DFT results

| Compound | Space group | System | Method | Result |
|---|---|---|---|---|
| titanium tantalum vanadium oxide (TiTa₂V₂O₁₀) | P-42₁m | (110) surface plane | PET-MAD | E_ads(H₂, molecular) (MLIP energies and geometries) -0.45 eV |
| CsC₈Te(100) surface | P2₁/c | - | r2SCAN+rVV10 | specific surface energy 0.1 J m-2 |